At the HSE06 level, the C–Sr complex (CO–SrHf) in monoclinic hafnium dioxide (P2$_1$/c) (charge -1, spin 1/2, on the O site with 3 Hf at a mean 2.08 Å, about C1 symmetry, nucleus: O with 1 C at 1.47 Å and 3 Hf at 2.19 to 2.24 Å, 1.47 Å from the atom with the most spin) shows a PAW-sphere p spin population of the atom of 0.040 electrons.
At the r²SCAN+rVV10 level, the band of the Si-O stretch of OH bonded to Si (mixed with the motion of the slab's own bonds; the lower in wavenumber of 2 such; one mode per cell) at the reacting site before the step Al-O-H* + Hf(NMe2)4 → Al-O-Hf(NMe2)3* + HNMe2 (earlier: AlMe3 monomer binds at O-H and loses Me as CH4, then H2O replaces the grafted group's Me with OH, releasing CH4 (twice)) on alpha-cristobalite SiO$_2$ (101) surface carrying 4.9 × 10¹⁴ single silanols/cm² (cell area 1.6 nm²) shows a d$_{avg}$ of the bonds involved in the stretching mode of 1.634 angstrom, a longitudinal interatomic force constant (Cartesian IFC) of the bond of 25.4 eV/Å² and a relative weight of the specified vibration in the band of 76 %.